Computed values

| formula | space group | system | theory | result |
|---|---|---|---|---|
| trigonal CdMgSSe | P3m1 | neutral Mg on the Cd site (Mg_Cd), 36-atom supercell | r2SCAN+rVV10 | calculated largest spacing between adjacent energy levels near the Fermi level 2.044 eV; calculated ε(lowest unoccupied) − ε(highest occupied) 2.044 eV |
| BeZn2S2Te | Imm2 | (010) surface, 5.9 Å film | DFT (PBEsol) | calculated band-gap energy 1.10 eV |